HfPo (space group P4/nmm) was studied in r²SCAN+D4 (remark: the magnetic order is undecided), where its largest atomic moment equals 0.05 μB, its magnetisation equals 0.01 T and its size of the spin polarisation at Fermi level equals 20 %.
Within r²SCAN+U+rVV10, Cu(BF4)F (space group Pnma) is found to have a largest atomic moment of 0.81 μB, a magnetisation of 0.00 T and a lead of parallel spins over the best other order of -19 meV per magnetic atom.
Ca6FeN5 (space group R3c) was studied in r2SCAN, where its largest atomic moment equals 1.88 μB, its magnetisation equals 0.17 T, its size of the spin polarisation at Fermi level equals 100 % and its lead of parallel spins over the best other order equals 18 meV per magnetic atom.
NaNi3O6 (space group C2/m) was studied in r²SCAN+U (remark: the magnetic order is undecided), where its largest atomic moment equals 0.90 μB and its lead of parallel spins over the best other order equals -0.2 meV per magnetic atom.
trigonal AlFe2 (space group P-3m1, no. 164) was studied in r2SCAN, where its largest atomic moment equals 2.55 μB, its magnetisation equals 1.52 T, its size of the spin polarisation at Fermi level equals 15 % and its lead of parallel spins over the best other order equals 110 meV per magnetic atom.
Within r²SCAN+U, BaMn2VO4(AsO4) (space group I-42d) is found to have a largest atomic moment of 4.18 μB, a magnetisation of 0.00 T and a lead of parallel spins over the best other order of -39 meV per magnetic atom.
monoclinic W2Mg4O9 (space group C2/c, no. 15) was studied in r²SCAN+U (remark: the magnetic order is undecided), where its largest atomic moment equals 0.39 μB, its magnetisation equals 0.15 T and its lead of parallel spins over the best other order equals 0.0 meV per magnetic atom.
Within r²SCAN+U, tetragonal VTa2O6 (space group P42/mnm, no. 136) is found to have a largest atomic moment of 2.15 μB, a magnetisation of 0.00 T and a lead of parallel spins over the best other order of -10 meV per magnetic atom.
Within r²SCAN+U, orthorhombic Cu2PbGe2O7 (space group Cmcm, no. 63) is found to have a largest atomic moment of 0.68 μB, a magnetisation of 0.00 T and a lead of parallel spins over the best other order of -22 meV per magnetic atom.
Within r2SCAN, rhombohedral NbTaO3F3 (space group R3m, no. 160) is found to have a largest atomic moment of 0.23 μB, a magnetisation of 0.00 T, a size of the spin polarisation at Fermi level of 0.00 % and a lead of parallel spins over the best other order of -22.2 meV per magnetic atom.
trigonal Mn2LuPbTe8 (space group P3m1, no. 156) was studied in r²SCAN+rVV10 (remark: the magnetic order is undecided), where its largest atomic moment equals 4.33 μB, its magnetisation equals 0.00 T, its size of the spin polarisation at Fermi level equals 0.00 % and its lead of parallel spins over the best other order equals -1 meV per magnetic atom.
hexagonal Al5Ti (space group P6322, no. 182) was studied in r2SCAN, where its largest atomic moment equals 0.86 μB, its magnetisation equals 0.17 T, its size of the spin polarisation at Fermi level equals 44 % and its lead of parallel spins over the best other order equals 19 meV per magnetic atom.
Ti4VSiB2 (space group I4/mcm) was studied in r2SCAN, where its largest atomic moment equals 1.00 μB, its magnetisation equals 0.00 T, its size of the spin polarisation at Fermi level equals 0.00 % and its lead of parallel spins over the best other order equals -9 meV per magnetic atom.
CaMn4O5 (space group R-3m) was studied in r²SCAN+U, where its largest atomic moment equals 4.28 μB, its magnetisation equals 0.00 T and its lead of parallel spins over the best other order equals -54 meV per magnetic atom.
tetragonal Ni2Co3Fe3 (space group P4mm, no. 99) was studied in r2SCAN, where its largest atomic moment equals 3.07 μB, its magnetisation equals 2.02 T, its size of the spin polarisation at Fermi level equals 40 % and its lead of parallel spins over the best other order equals 8 meV per magnetic atom.
tetragonal Ta3TiSr4O12 (space group P4/mcc, no. 124) was studied in r2SCAN, where its largest atomic moment equals 0.58 μB, its magnetisation equals 0.00 T, its size of the spin polarisation at Fermi level equals 0.00 % and its lead of parallel spins over the best other order equals -33 meV per magnetic atom.
Within r²SCANh, Li8TcO6 (space group R-3) is found to have a largest atomic moment of 1.79 μB, a magnetisation of 0.00 T and a lead of parallel spins over the best other order of -3 meV per magnetic atom.
Within PBEsol, hexagonal AlFe3Te2 (space group P63/mmc, no. 194) (remark: the magnetic order is undecided) is found to have a largest atomic moment of 2.16 μB, a magnetisation of 0.59 T, a size of the spin polarisation at Fermi level of 28 % and a lead of parallel spins over the best other order of 2 meV per magnetic atom.
monoclinic MoTl3BrF5 (space group Cm, no. 8) was studied in r²SCAN+U (remark: the magnetic order is undecided), where its largest atomic moment equals 1.69 μB, its magnetisation equals 0.16 T and its lead of parallel spins over the best other order equals 0.0 meV per magnetic atom.
Within r2SCAN, monoclinic RuCoLaPbO6 (space group Pc, no. 7) is found to have a largest atomic moment of 2.57 μB, a magnetisation of 0.00 T and a lead of parallel spins over the best other order of -11 meV per magnetic atom.
Within r2SCAN, Pb3Th5O4 (space group P4/mmm) (remark: the magnetic order is undecided) is found to have a largest atomic moment of 0.38 μB, a magnetisation of 0.04 T, a size of the spin polarisation at Fermi level of 2 % and a lead of parallel spins over the best other order of 0.0 meV per magnetic atom.
Within r²SCAN+rVV10, anti-CdI2-type Ag2O (remark: the magnetic order is undecided) is found to have a largest atomic moment of 0.24 μB, a magnetisation of 0.10 T, a size of the spin polarisation at Fermi level of 43 % and a lead of parallel spins over the best other order of 3 meV per magnetic atom.
tetragonal Fe2WB2 (space group P4/mbm, no. 127) was studied in r2SCAN, where its largest atomic moment equals 2.77 μB, its magnetisation equals 0.88 T, its size of the spin polarisation at Fermi level equals 30 % and its lead of parallel spins over the best other order equals -15 meV per magnetic atom.
Within HSE06, tetragonal Y2Gd2O4TeF2 (space group I4/mmm, no. 139) (remark: the magnetic order is undecided) is found to have a largest atomic moment of 6.87 μB, a magnetisation of 0.91 T and a lead of parallel spins over the best other order of 0.0 meV per magnetic atom.